Compound; Space group; Case; Method; Remark; Result
RbCdClBr2; P21/m; ε_biax = +1.5% in the (001) plane; HISS; -; calculated minimum direct band gap 4.864 eV
Rb2Mg2H4ClF; I4/mmm; -; PBEsol+D3(BJ)-ATM; -; "hole effective mass (harmonic mean over directions) 0.596 m₀; G_Hill 29.99 GPa; Hill-averaged Young's modulus 72.98 GPa; highest Γ-point phonon frequency of the simulation cell 1128 cm-1; polycrystalline Poisson's ratio ν (Hill average) 0.217; aggregate compressional wave velocity V_P 5.239 km/s"
L21 MnCo2Al; -; ε_biax = -0.8% in the (001) plane; MACE-MPA-0 (machine-learned potential); without LO-TO splitting; highest-frequency Γ mode without LO–TO splitting 331 cm-1
Ba3Sr3As2PBr3; Cm; ε_biax = +1.2% in the (010) plane; DFT-HSE06; -; calculated minimum direct band gap 2.095 eV